1. a-SiB0.121C0.212N0.182 (2.284 g/cc): r2SCAN+rVV10 (remark: a learned potential made the glass) elastic modulus 133 GPa, mean nearest-neighbour bond distance 2.092 Å, formation energy E_f 0.0531 eV atom⁻¹, calculated pressure -4.4 GPa
2. a-SiB0.639 (2.450 g/cc): r2SCAN+rVV10 (remark: a learned potential made the glass) elastic modulus 157 GPa, ⟨CN⟩ 4.69, mean nearest-neighbour bond distance 2.099 Å, formation energy E_f 0.280 eV atom⁻¹, calculated pressure -0.48 GPa
3. a-SiC0.923 (2.292 g/cc): r2SCAN+rVV10 (remark: a learned potential made the glass) elastic modulus 175 GPa, mean nearest-neighbour bond distance 1.935 Å, formation energy E_f 0.334 eV atom⁻¹, calculated pressure -8.8 GPa
4. amorphous Si70N19H11 at 2.304 g/cm³: r2SCAN+rVV10 (remark: a learned potential made the glass) elastic modulus 118 GPa, ⟨CN⟩ 3.77, mean nearest-neighbour bond distance 2.159 Å, formation energy E_f -0.141 eV atom⁻¹, calculated pressure -1.3 GPa
5. a-SbTe4: r2SCAN+rVV10 (remark: a learned potential made the glass) elastic modulus 19.8 GPa, ⟨CN⟩ 2.51, formation energy E_f 0.0592 eV atom⁻¹
6. amorphous C43Si31H26 at 1.889 g/cm³: r2SCAN+rVV10 (remark: a learned potential made the glass) elastic modulus 114 GPa, mean nearest-neighbour bond distance 1.882 Å, formation energy E_f 0.128 eV atom⁻¹, calculated pressure -4.0 GPa
7. amorphous B55N45 at 3.463 g/cm³: r2SCAN+rVV10 (remark: a learned potential made the glass) elastic modulus 739 GPa, ⟨CN⟩ 4.07, mean nearest-neighbour bond distance 1.549 Å, formation energy E_f -0.707 eV atom⁻¹, calculated pressure 35 GPa
8. amorphous B73H27 at 2.115 g/cm³: r2SCAN+rVV10 (remark: a learned potential made the glass) elastic modulus 260 GPa, ⟨CN⟩ 6.22, mean nearest-neighbour bond distance 1.771 Å, formation energy E_f 0.131 eV atom⁻¹, calculated pressure 13 GPa